When NiCoFe2B2 in Cm, monoclinic is calculated with DFT-LDA (remark: doubtful: it includes the strain energy of another functional's geometry), the E_f is -0.30 eV per atom.

We ran r²SCAN on Li2HOI in Pnma, orthorhombic and found that its E_f is -1.61 eV per atom.

We ran GGA-PBE on Zr2SrBaO6 in Amm2, orthorhombic and found that its E_f is -3.28 eV per atom.

When HfZr3Pt4Ge4 in P-43m is calculated with GGA-PBEsol, the E_f is -1.02 eV per atom.